Compound	Space group	Case	Method	Remark	Step formation energy per period at chemical potentials midway between the elemental limits [meV]	E_step per unit length (μ midway between the pure-element limits) [meV/Å]	Ledge energy per edge period in equilibrium with a pure titanium reservoir [meV]	Ledge energy per edge period in equilibrium with a pure nitrogen reservoir [meV]
NTi	Fm-3m	open ledge along [11-2] on the (111) surface terminated by the Ti layer, unreconstructed single-layer step, (7 11 9) vicinal, 13.4 Å terraces, lowest-energy PBEsol edge termination at midway chemical potentials, least-coordinated atom Ti with 3 neighbours, 1 excess N per period relative to bulk and terraces	r2SCAN+rVV10 on rescaled PBEsol geometries	this method missed its lab check; a single point with large forces left, so relaxing it would change the energy; run without spin, though a magnetic state lies lower; the unreconstructed terrace may be unstable against steps	-1131	-218.1	914	-3177